hybrid DFT (HSE06) run on Cs3KCr2Br9 (P-3m1) finished: calculated E_gap = 0.45 eV
hybrid DFT (HSE06) run on Rb3Mg2MnCl9 (P-3m1) finished: calculated E_gap = 5.32 eV
DFT (r2SCAN) run on HfTa4Nb2 (Ama2) finished: calculated E_gap = 0.00 eV
hybrid DFT (HSE06) run on LiTlTeS3 (Cmcm) finished: calculated E_gap = 0.00 eV
hybrid DFT (HSE06) run on FeRuP4 (P2/m) finished: calculated E_gap = 1.13 eV
hybrid DFT (HSE06) run on K3La2PaSe6 (C2/m) finished: calculated E_gap = 0.00 eV
hybrid DFT (HSE06) run on KLiTl2Cl8 (I-4) finished: calculated E_gap = 3.34 eV
hybrid DFT (HSE06) run on LaRh3 (R-3m) finished: calculated E_gap = 0.00 eV; vs expt.: LaRh3 (phase not stated): band gap = 0 eV (a metal, no gap)
DFT (r2SCAN) run on ScRu2In (Cm) finished: calculated E_gap = 0.00 eV
hybrid DFT (HSE06) run on CsTlPbF6 (P312) finished: calculated E_gap = 4.66 eV
hybrid DFT (HSE06) run on Cs2BaU2Se7 (I4/mmm) finished: calculated E_gap = 1.41 eV
GW (G0W0 from r2SCAN) run on AlN (R3m) finished: calculated E_gap = 5.93 eV; vs expt.: AlN (P63mc): band gap = 6.23 eV (300 K)
hybrid DFT (HSE06) run on ZnF2·2H2O (C2/m) finished: calculated E_gap = 6.75 eV
hybrid DFT (HSE06) run on C8H7CuF3N4O4S (Cc) finished: calculated E_gap = 4.45 eV
hybrid DFT (HSE06) run on ordered GeSe1.5S0.5 (Cm) finished: calculated E_gap = 2.08 eV
hybrid DFT (HSE06) run on Cs2PbCdO4 (I-4) finished: calculated E_gap = 2.33 eV